Simulation summary

Task: estimate the B3LYP-D4/C-PCM result for Si(OSiH$_{3}$)$_{2}$(OH)–CH$_{3}$ + H$_{3}$O⁺(aq) (Si–C acid hydrolysis, low-k OSG cluster model) (dissociative route in 1 M etchant with 3 extra explicit solvent waters) (remark: this method missed its lab check; probably too high, as the hydronium must stay beside the bond).
Answer: free energy difference at 25 °C between the two points that fix the ωB97M-V barrier (upper minus lower) 190.6 kJ mol⁻¹

Task: estimate the B3LYP-D4/C-PCM result for the aqueous cleavage of the Ge-Ge bond of GeH(OH)2-GeH3 (a cluster model of germanium) by HF (3 further explicit waters, etchant at 1 mol/L, associative path) (remark: this method missed its lab check; ωB97M-V's barriers for Ge and SiGe are far above those from measured etch rates).
Answer: free energy difference at 25 °C between the two points that fix the ωB97M-V barrier (upper minus lower) 154.0 kJ mol⁻¹

Task: estimate the B3LYP-D4/C-PCM result for the aqueous cleavage of the Ga-O bond of Ga(OH)2(H2O)-OSn(OH)3 (a cluster model of an oxide of In, Ga, Zn or Sn, such as IGZO or ITO) by acid hydrolysis with H3O⁺ (3 further explicit waters, etchant at 1 mol/L, hydrolysis) (remark: this method missed its lab check; the metal has fewer neighbors than in many solids, so may react far more easily than its film; the metal may hold too few waters; ωB97M-V's barriers on metals are below measured ones; forms with a further bridge, which can be much lower, were left out).
Answer: free energy difference at 25 °C between the two points that fix the ωB97M-V barrier (upper minus lower) 41.6 kJ mol⁻¹

Task: estimate the B3LYP-D4/C-PCM result for the aqueous cleavage of the Si-Si bond of Si(OH)-Si at a corner of a ten-atom cage cut from silicon and capped with H, as on a (111) face (a cluster model of silicon) by F⁻ (3 extra explicit H2O, [etchant] = 1 M, associative pathway) (remark: this method missed its lab check).
Answer: free energy difference at 25 °C between the two points that fix the ωB97M-V barrier (upper minus lower) 76.4 kJ mol⁻¹

Q: What does B3LYP-D4/C-PCM give for Si–Si bond rupture in aqueous medium with OH⁻ as the etching species (silicon represented by the cluster Si(SiH$_{3}$)F$_{2}$–SiH$_{3}$) (3 extra explicit H2O, [etchant] = 1 M, associative pathway) (remark: this method missed its lab check)?
A: The free energy difference at 25 °C between the two points that fix the ωB97M-V barrier (upper minus lower) is 53.2 kJ mol⁻¹.

Task: estimate the B3LYP-D4/C-PCM result for aqueous-phase scission of the silicon–germanium bond in Si(GeH$_{3}$)(OH)$_{2}$-GeH$_{3}$ (a molecular model for SiGe) by the HF$_{2}$⁻ ion (3 extra explicit H2O, [etchant] = 1 M, associative pathway) (remark: this method missed its lab check; ωB97M-V's barriers for Ge and SiGe are far above those from measured etch rates).
Answer: free energy difference at 25 °C between the two points that fix the ωB97M-V barrier (upper minus lower) 57.2 kJ mol⁻¹

Q: What does B3LYP-D4/C-PCM give for Si–Si bond rupture in aqueous medium with HF$_{2}$⁻ as the etching species (silicon represented by the cluster Si(SiH$_{3}$)F$_{2}$–SiH$_{3}$) (3 extra explicit H2O, [etchant] = 1 M, associative pathway) (remark: this method missed its lab check)?
A: The free energy difference at 25 °C between the two points that fix the ωB97M-V barrier (upper minus lower) is 79.0 kJ mol⁻¹.

Task: estimate the B3LYP-D4/C-PCM result for the oxidation of the Ge–H bond in the Ge cluster model GeH$_{2}$(GeH$_{3}$)-H by peracetic acid in aqueous solution (+3 explicit H2O, 1 M etchant, 1-step oxidation) (remark: this method missed its lab check; B3LYP-D4 and ωB97M-V disagree, so the saddle may be misplaced; ωB97M-V's barriers for Ge and SiGe are far above those from measured etch rates).
Answer: free energy difference at 25 °C between the two points that fix the ωB97M-V barrier (upper minus lower) 90.3 kJ mol⁻¹

Task: estimate the B3LYP-D4/C-PCM result for the aqueous cleavage of the Si-Si bond of SiH-Si under the dimer of a nine-atom cage cut from Si(100) and capped with H (a cluster model of silicon) by HF (3 further explicit waters, etchant at 1 mol/L, direct path with no adduct) (remark: this method missed its lab check; rough, as its top isn't a saddle).
Answer: free energy difference at 25 °C between the two points that fix the ωB97M-V barrier (upper minus lower) 133.1 kJ mol⁻¹

Task: estimate the B3LYP-D4/C-PCM result for Sn-O bond breaking by HCl(aq) in SnO$_{2}$ modeled as a Sn(OH)$_{3}$-OSn(OH)$_{3}$ cluster (with 3 extra waters treated explicitly, 1 mol L⁻¹ preassembled etchant, metal first coordinates the incoming group) (remark: this method missed its lab check; the metal has fewer neighbors than in many solids, so may react far more easily than its film; the metal may hold too few waters; ωB97M-V's barriers on metals are below measured ones; forms with a further bridge, which can be much lower, were left out).
Answer: free energy difference at 25 °C between the two points that fix the ωB97M-V barrier (upper minus lower) 44.7 kJ mol⁻¹

Q: What does B3LYP-D4/C-PCM give for Si–F bond scission by OH⁻(aq) in the SiH(SiH$_{3}$)$_{2}$–F cluster representing a halogen-etched Si surface (3 extra explicit H2O, [etchant] = 1 M, associative pathway) (remark: this method missed its lab check; rough, as its top isn't a saddle)?
A: The free energy difference at 25 °C between the two points that fix the ωB97M-V barrier (upper minus lower) is 38.2 kJ mol⁻¹.

Q: What does B3LYP-D4/C-PCM give for the reaction of NH$_{2}$OH, via its O atom, with the GeO$_{2}$ cluster model Ge(OH)$_{3}$-OGe(OH)$_{3}$ that breaks the Ge–O bond in aqueous solution (3 extra explicit H2O, [etchant] = 1 M, associative pathway) (remark: this method missed its lab check)?
A: The free energy difference at 25 °C between the two points that fix the ωB97M-V barrier (upper minus lower) is 42.4 kJ mol⁻¹.

Q: What does B3LYP-D4/C-PCM give for the aqueous cleavage of the Si-Cl bond of Si(OSiH3)(OH)2-Cl (a cluster model of SiO2 with leftover Cl) by F⁻ (3 extra explicit H2O, [etchant] = 1 M, associative pathway) (remark: this method missed its lab check)?
A: The free energy difference at 25 °C between the two points that fix the ωB97M-V barrier (upper minus lower) is 38.3 kJ mol⁻¹.

Task: estimate the B3LYP-D4/C-PCM result for the aqueous oxidation of the Si-Si bond of SiH(OSiH3)2-SiH3 (a cluster model of silicon's native oxide) by HO2⁻ (reactants plus 3 explicit H2O, etchant conc. 1 M, multistep oxidative route) (remark: this method missed its lab check).
Answer: free energy difference at 25 °C between the two points that fix the ωB97M-V barrier (upper minus lower) 18.2 kJ mol⁻¹

Q: What does B3LYP-D4/C-PCM give for the aqueous oxidation of the Ge-Si bond of Ge(SiH3)2(OH)-SiH3 (a cluster model of SiGe) by H2O2 (3 further explicit waters, etchant at 1 mol/L, multistep oxidation) (remark: this method missed its lab check; ωB97M-V's barriers for Ge and SiGe are far above those from measured etch rates)?
A: The free energy difference at 25 °C between the two points that fix the ωB97M-V barrier (upper minus lower) is 82.6 kJ mol⁻¹.

Task: estimate the B3LYP-D4/C-PCM result for the aqueous etch step in which water, assisted by H$_{3}$PO$_{4}$, cleaves the Si-Si bond of the Si cluster model Si(SiH$_{3}$)F$_{2}$-SiH$_{3}$ (3 extra explicit H2O, [etchant] = 1 M, associative pathway) (remark: this method missed its lab check).
Answer: free energy difference at 25 °C between the two points that fix the ωB97M-V barrier (upper minus lower) 102.4 kJ mol⁻¹

Task: estimate the B3LYP-D4/C-PCM result for the aqueous cleavage of the B-N bond of B(OH)2-NHBH2 (a cluster model of boron nitride) by F⁻ (3 extra explicit H2O, [etchant] = 1 M, associative pathway) (remark: this method missed its lab check).
Answer: free energy difference at 25 °C between the two points that fix the ωB97M-V barrier (upper minus lower) 122.0 kJ mol⁻¹

Task: estimate the B3LYP-D4/C-PCM result for the aqueous cleavage of the Ti-N bond of Ti(OH)3-NHTi(OH)3 (a cluster model of the oxidised surface of a nitride of Ti) by HF2⁻ with NH4⁺ (with 3 extra waters treated explicitly, 1 mol L⁻¹ preassembled etchant, metal first coordinates the incoming group) (remark: this method missed its lab check; the metal has fewer neighbors than in many solids, so may react far more easily than its film; the metal may hold too few waters; ωB97M-V's barriers on metals are below measured ones; forms with a further bridge, which can be much lower, were left out).
Answer: free energy difference at 25 °C between the two points that fix the ωB97M-V barrier (upper minus lower) 13.9 kJ mol⁻¹

Q: What does B3LYP-D4/C-PCM give for Si–Si bond rupture in aqueous medium with NH$_{2}$O⁻ as the etching species (silicon represented by the cluster Si(SiH$_{3}$)$_{2}$(OH)–SiH$_{3}$) (3 extra explicit H2O, [etchant] = 1 M, associative pathway) (remark: this method missed its lab check)?
A: The free energy difference at 25 °C between the two points that fix the ωB97M-V barrier (upper minus lower) is 59.8 kJ mol⁻¹.

Task: estimate the B3LYP-D4/C-PCM result for the aqueous cleavage of the Si-N bond of Si(CH3)2(NH2)-NHSiH3 (a cluster model of SiCN) by HF with H3O⁺ (3 further explicit waters, etchant at 1 mol/L, its parts already together, associative path) (remark: this method missed its lab check; ωB97M-V's Si-N barriers are far below those from measured etch rates).
Answer: free energy difference at 25 °C between the two points that fix the ωB97M-V barrier (upper minus lower) 37.8 kJ mol⁻¹

Task: estimate the B3LYP-D4/C-PCM result for the Si(OH)$_{2}$O(SiH$_{2}$O)$_{2}$ ring + OH⁻ reaction (aqueous, Si-O cleavage at Si(OH)$_{2}$-O, strained SiO$_{2}$ cluster model) (3 extra explicit H2O, [etchant] = 1 M, associative pathway) (remark: this method missed its lab check).
Answer: free energy difference at 25 °C between the two points that fix the ωB97M-V barrier (upper minus lower) 69.4 kJ mol⁻¹

Task: estimate the B3LYP-D4/C-PCM result for peracetic acid (PAA) oxidation of the Si–Si bond of the Si model cluster Si(SiH$_{3}$)$_{3}$–SiH$_{3}$ in aqueous solution (+3 explicit H2O, 1 M etchant, 1-step oxidation) (remark: this method missed its lab check).
Answer: free energy difference at 25 °C between the two points that fix the ωB97M-V barrier (upper minus lower) 104.6 kJ mol⁻¹

Task: estimate the B3LYP-D4/C-PCM result for aqueous-phase scission of the molybdenum–oxygen bond in MoO$_{2}$(OH)-OMoO$_{2}$OH (a molecular model for MoO$_{3}$) by the Cl⁻ ion (3 additional explicit H₂O, etchant at 1 mol L⁻¹, path starting with binding of the new group at the metal center) (remark: this method missed its lab check; the metal has fewer neighbors than in many solids, so may react far more easily than its film; the metal may hold too few waters; ωB97M-V's barriers on metals are below measured ones; forms with a further bridge, which can be much lower, were left out).
Answer: free energy difference at 25 °C between the two points that fix the ωB97M-V barrier (upper minus lower) 33.9 kJ mol⁻¹

Q: What does B3LYP-D4/C-PCM give for Si-O bond breaking by NH$_{3}$(aq) in SiO$_{2}$ modeled as a Si(OH)F$_{2}$-OSiH$_{3}$ cluster (3 extra explicit H2O, [etchant] = 1 M, associative pathway) (remark: this method missed its lab check)?
A: The free energy difference at 25 °C between the two points that fix the ωB97M-V barrier (upper minus lower) is 80.6 kJ mol⁻¹.